Formula  Symmetry  System  Method  Remark  Result
cubic H1 Pd3 Tl1  #221  -  r2SCAN  -  average self-force constant of Pd 99 N/m; average self-force constant of Tl 109 N/m; average self-force constant of H 10 N/m
trigonal Al3 Ca3 O14 Sb1 Si2  #150  -  r2SCAN  -  root-mean-square displacement of silicon along the c axis at 298 K 0.070 Å; √⟨u_⊥c²⟩ of Si at 298 K 0.074 Å; root-mean-square displacement of oxygen along the c axis at 298 K 0.087 Å; √⟨u_⊥c²⟩ of O at 298 K 0.098 Å
hexagonal Na6 P4 W1  #186  at 600 kelvin  r2SCAN  -  grain-interior phonon thermal conductivity parallel to a at 100 nm grain size 0.86 W m⁻¹ K⁻¹; b-axis κph within one 100 nm crystallite 0.86 W m⁻¹ K⁻¹; lattice thermal conductivity κL of an individual 100 nm crystallite along the c axis 1.0 W m⁻¹ K⁻¹
tetragonal In5 Ir1 La1  #123  -  PBEsol + SOC  -  electron-phonon coupling parameter λep 0.27; relative contribution of the three lowest phonon branches to λ 25 %; critical temperature for superconductivity 0.00 K; anisotropic Tc 0.00 K; phonon-enhanced Sommerfeld coefficient 7.3 mJ/(K² mol of formula units); N(EF) for both spins 0.35 per eV per atom
tetragonal Al1 Ba1 Ga1 Te4  #125  at 600 kelvin  r²SCAN+rVV10  -  grain-interior phonon thermal conductivity parallel to a at 100 nm grain size 0.61 W m⁻¹ K⁻¹; b-axis κph within one 100 nm crystallite 0.61 W m⁻¹ K⁻¹; lattice thermal conductivity κL of an individual 100 nm crystallite along the c axis 0.91 W m⁻¹ K⁻¹
pyrite-type RuS2  Pa-3  electrons  HSE06 + SOC  -  maximum S²σ/τ at 300 K 2.5 ×10¹⁰ W/(m K² s); maximum S²σ/τ at 600 K 6.9 ×10¹⁰ W/(m K² s); maximum S²σ/τ at 900 K 12 ×10¹⁰ W/(m K² s)
Cu2AlBSe4  I-4  at 600 K  r2SCAN  -  lattice thermal conductivity 2.4 W m⁻¹ K⁻¹; κL (isotopically pure) 2.4 W m⁻¹ K⁻¹; lattice contribution to the thermal conductivity with 100 nm grains 1.5 W m⁻¹ K⁻¹; thermal diffusivity α (lattice only) 1.1 mm²/s; heat capacity at constant volume (Cv) 2.09 MJ/(m³ K); heat-capacity-weighted relative anharmonic linewidth (% of phonon frequency) 4.6
CrZr3S8  R-3m  at 300 K  r²SCAN+rVV10  metallic, and in good metals electrons carry most of the heat; the lattice part leaves out scattering by electrons, so may be too high  κL along a 6.5 W m⁻¹ K⁻¹; lattice contribution to the b-axis thermal conductivity 6.5 W m⁻¹ K⁻¹; c-axis lattice thermal conductivity 2.3 W m⁻¹ K⁻¹